Calculated properties

Q: What does transition-state theory on r2SCAN+rVV10 give for tricarbonyl(2,3-dimethylbutadiene)ruthenium adsorbed on a full inhibitor layer of (dimethylamino)trimethylsilane (bound by SiMe3(NMe2) + H* → SiC3H9* + C2H7N; 0.7 per nm²) on methylated a-SiO₂ (SiOCH model) with 2.8 Si-CH₃ and 1.4 OH per nm² (slab cell with a surface area of 1.45 nm²) (remark: not checked against measurements; one patch of a glass that a learned potential made; the slab may have a lower form; with estimated vibrations)?
A: The log10 of the first-order rate constant for molecular desorption in s⁻¹ at 150 °C is 12.6.